Simulation summary

bare Mo(110), band of the bend of NH bonded to two Mo and N (the higher in wavenumber of 2 such; one mode per cell) at the reacting site after the step N2H4 → NHNH2* + H* (N2H4 dissociates at a bond to H), 1.1 nm² cell by DFT (PBEsol) (remark: not checked against measurements; the product may have lower forms) → IR intensity per cell with the field normal to the surface 0.0 km/mol
interfacial Sn in the Rh(111)/Ti-TiN(111) coincidence interface (Ti-terminated TiN), 1 solute per 1.00 nm², 16:13 surface unit cell match, twist angle 13.9°, TiN strain -0.4% and -0.4% by DFT (PBEsol) (remark: not checked against measurements; an idealized interface, with no sites tried inside the TiN) → energy change on moving the solute from a substitutional site in bulk Rh to the most stable segregation site -0.22 eV
low quartz (SiO$_2$), defect pair of boron replacing silicon and sulfur replacing oxygen, charge 0, spin 1/2, about C1 symmetry, nucleus: O with 2 Si at 1.61 Å, 3.02 Å from the atom with the most spin by r2SCAN on HSE06 geometries (remark: in a test radical the isotropic part was over 25% off the all-electron value) → ¹⁷O Fermi contact term -9.05 MHz, ¹⁷O anisotropic hfi parameter (A∥ − a)/2 -2.67 MHz
SiH$_2$I$_2$* → SiHI$_2$* + H* on Si-terminated C54-TiSi$_2$(111) with 15.4 F/nm² preadsorbed, slab area 1.36 × 10⁻¹⁴ cm² per cell by r2SCAN+rVV10//rev-vdW-DF2 (remark: the same calculation in rev-vdW-DF2 missed its lab check on clean surfaces' barriers; the layer has a lower arrangement that the search missed; the surface itself rearranges; counts from the reactant's rearranged layer; the top may be too high, as its layer is in a higher form than the reactant's; may include a further rebuilding of the surface) → apparent activation energy relative to the gas-phase reactant 0.81 eV
ordered Hf$_{0.5}$Zr$_{0.5}$O$_2$ (Pc), defect pair of aluminum replacing hafnium and tantalum replacing hafnium, polar orthorhombic phase, Hf and Zr in alternate (001) planes, charge +1, spin 1/2, about C1 symmetry, nucleus: O with 1 Al at 1.96 Å, 1 Hf at 2.05 Å and 1 Zr at 2.19 Å, 2.41 Å from the atom with the most spin by PBEsol on HSE06 geometries → ¹⁷O Fermi contact term -22.6 MHz, ¹⁷O anisotropic hfi parameter (A∥ − a)/2 -33.1 MHz, oxygen-17 quadrupole coupling constant (QCC) -2.51 MHz, local spin population from Voronoi analysis 0.213 electrons
gaseous Si(NMe2)3(NEtMe), name: tris(dimethylamino)(ethylmethylamino)silane by G0W0@ωB97X-D3(BJ)//ωB97X-D3(BJ) (remark: not checked against measurements) → ionization energy of occupied level 18, counted from the highest, degenerate levels grouped 20.9 eV, ionization energy of occupied level 19, counted from the highest, degenerate levels grouped 21.6 eV, ionization energy of occupied level 20, counted from the highest, degenerate levels grouped 22.6 eV, ionization energy of occupied level 21, counted from the highest, degenerate levels grouped 23.7 eV, ionization energy of occupied level 22, counted from the highest, degenerate levels grouped 27.2 eV, ionization energy of occupied level 23, counted from the highest, degenerate levels grouped 27.9 eV
gaseous Ir(OH)2, name: dihydroxoiridium by binary-encounter-Bethe (BEB) theory on G0W0 levels//ωB97X-D3(BJ) (remark: not checked against measurements; a ground state's spin is unsure; spin-contaminated) → electron-impact TICS at 70 eV 11.0 Å², electron-impact TICS at 100 eV 10.9 Å², electron-impact TICS at 200 eV 8.95 Å², electron-impact TICS at 500 eV 5.45 Å², electron-impact TICS at 1000 eV 3.35 Å²
SiF$_2$I$_2$ bound to the Si-terminated (210) face of HfSi (unit cell with b < c < a) by detailed balance with unit sticking on r2SCAN+rVV10//rev-vdW-DF2 (remark: the same calculation in rev-vdW-DF2 missed its lab check on binding energies; an adsorbate has partly split) → log10 of the desorption rate constant in s⁻¹ at 200 °C -3.6, log10 of the desorption rate constant in s⁻¹ at 300 °C -0.2, log10 of the desorption rate constant in s⁻¹ at 400 °C 2.3
WC (P$\bar{6}$m2), structure type WC, [0001] tensile test at a constant 4 GPa confining pressure, otherwise relaxed, stress and strain zeroed after hydrostatic loading by DFT (r2SCAN) (remark: past the first instability in r2SCAN) → enthalpy change ΔH at a tensile strain of 30% 1520.5 meV atom⁻¹, enthalpy change ΔH at a tensile strain of 32.5% 1687.9 meV atom⁻¹, enthalpy change ΔH at a tensile strain of 35% 1850.4 meV atom⁻¹
Ni(CH$_2$CHCH$_2$)$_2$* → Ni(CH$_2$CHCH$_2$)(CH$_2$CHCH)* + H* on Ni/Si-terminated NiSi(111) with 2.6 preadsorbed N(CH$_3$)$_2$ per nm², slab area 1.16 × 10⁻¹⁴ cm² per cell by harmonic transition-state theory on RPBE//rev-vdW-DF2 (remark: the layer rearranges into a higher form than its reference, and a lower one may exist; may be too fast, as any rise to the separated fragments isn't counted; the reactant is unbound in this method, so this means little) → lg(k$_{fwd}$/s⁻¹) at 200 °C 4.4, lg(k$_{fwd}$/s⁻¹) at 300 °C 5.7, lg(k$_{fwd}$/s⁻¹) at 400 °C 6.7
bare monoclinic HfO2(-111), N atom (bonded to 3 Si, and to Hf of the surface) of intact adsorbed trisilylamine, coverage 0.76 per nm² by HSE06 ΔSCF on r2SCAN+rVV10 geometries (remark: not checked against measurements; at best metastable, as a reacted form is lower) → N 1s core-level shift with respect to N bound to 3 Si atoms in gaseous SiH$_3$(NSi$_2$H$_6$) -0.57 eV
metal-ferroelectric-metal stack of (111)-oriented Pca2_1 Hf$_{0.5}$Zr$_{0.5}$O$_2$ and Pt(111) electrodes at zero bias, 6 cation planes thick, ordered alloy, fcc Pt strained to fit the film, abrupt single-domain model, polarization counted from cubic fluorite, with Si in place of all the outermost cations at its top interface, polarized toward the top interface by TASK on r2SCAN+rVV10 geometries (remark: not checked against measurements; an electrode reconstructed; rough, as the potential in the film isn't linear; an electrode reconstructed in the reference capacitor) → Φ$_n$(top interface) − Φ$_n$(stoichiometric top interface) -0.59 eV